When a single Ni adatom on Ag(111) is calculated with r²SCAN+rVV10, the nearest-neighbour distance to Ag at the saddle point for the most facile hop is 2.48 angstrom, the adatom height at the transition state of the easiest hop, relative to the clean surface's outermost atom is 1.83 angstrom, the q_Bader at the saddle point of the easiest hop is 0.12 e and the magnitude of the adatom's Hirshfeld magnetic moment (spin only) at the easiest hop's transition state is 1.11 μB.